| Compound | Space group | Functional | Result |
|---|---|---|---|
| Ag3La4Sb8 | I-42m | r2SCAN+rVV10 | ε2 at 0.5 eV excluding the intraband (Drude) term 30; ε2 at 0.75 eV excluding the intraband (Drude) term 24; ε2 at 1 eV excluding the intraband (Drude) term 15; ε2 at 1.25 eV excluding the intraband (Drude) term 10; ε2 at 1.5 eV excluding the intraband (Drude) term 8.2; ε2 at 2 eV excluding the intraband (Drude) term 10 |
| Fe4MgW | F-43m | DFT-r2SCAN | ε2 at 0.5 eV excluding the intraband (Drude) term 61; ε2 at 0.75 eV excluding the intraband (Drude) term 55; ε2 at 1 eV excluding the intraband (Drude) term 47; ε2 at 1.25 eV excluding the intraband (Drude) term 36; ε2 at 1.5 eV excluding the intraband (Drude) term 38; ε2 at 2 eV excluding the intraband (Drude) term 26 |
| CuLaSi3Sr | Fmmm | DFT-r2SCAN | ε2 at 3 eV excluding the intraband (Drude) term 14; ε2 at 5 eV excluding the intraband (Drude) term 8.5 |
| Sc2Y | R-3m | DFT-r2SCAN | ε2 at 0.5 eV excluding the intraband (Drude) term 60; ε2 at 0.75 eV excluding the intraband (Drude) term 34; ε2 at 1 eV excluding the intraband (Drude) term 26; ε2 at 1.25 eV excluding the intraband (Drude) term 29; ε2 at 1.5 eV excluding the intraband (Drude) term 25; ε2 at 2 eV excluding the intraband (Drude) term 20 |